Crystal, Space group, System, Method, Average distance between Pt and its 8 nearest neighbours [Å]
Pt3Al3Co2Rh4, No. 65, superlattice with a 1 + 1 repeat, DFT-PBEsol, 2.709